First-principles data

crystal; space group; case; method; remark; lowest optical phonon at the zone centre (negative if imaginary) [cm⁻¹]
Co2PdPtFe8; C2/m; -; MACE-MPA-0 (machine-learned potential); -; 46.93
hexagonal GePBr; No. 186; external pressure of 2 GPa; CHGNet 0.3.0+D3(BJ) (machine-learned potential); -; 18.43
cubic ScMnPt4 intermetallic; No. 216; -; SevenNet-0 (machine-learned potential); -; -43.74
cubic MoCoSi (molybdenum cobalt silicide); No. 216; -; SevenNet-l3i5 (machine-learned potential); -; 238.8
tetragonal CuBGeS4; No. 82; -; PET-MAD-S 1.6 (machine-learned potential); -; 108.6
CH4; I-43m; at 1.5 GPa; rVV10; -; 215.4
Au8Zn2Tl; C2/m; -; r2SCAN; -; 20.73
monoclinic C6H9BrN2Se2; No. 15; -; MACE-MPA-0+D3(BJ) (machine-learned potential); -; 21.36
trigonal KHf2Cl6 (potassium hafnium chloride); No. 162; -; PET-OMat-S (machine-learned potential); -; -72.58
monoclinic Cu2In5 intermetallic; No. 12; -; PBEsol; -; 17.77
tetragonal TiMo4Ge3 (titanium molybdenum germanide); No. 139; -; HSE06; -; 101.5
ZrCo2NiSi5; P3m1; -; MACE-MPA-0 (machine-learned potential); -; 73.77
Nb3Mn2Ag; P4/mmm; -; PET-OMat-S (machine-learned potential); -; 73.13
cubic Mg2Cu intermetallic; No. 225; -; CHGNet 0.3.0 (machine-learned potential); -; 136.4
tetragonal Hf4RuAg3 intermetallic; No. 123; -; PET-OMat-S (machine-learned potential); -; 42.31
tetragonal Fe2NiAlC (iron nickel aluminum carbide); No. 123; -; r2SCAN; doubtful; 118.9